Simulation summary

ωB97X-D3(BJ) gives gaseous 2-C5F8⁻ (doublet, anion of: octafluoro-2-pentyne) a shortest C-F bond length of 1.340 Å, a longest C-F bond length of 1.382 Å, a shortest C-C bond length of 1.294 Å and a longest C-C bond length of 1.557 Å.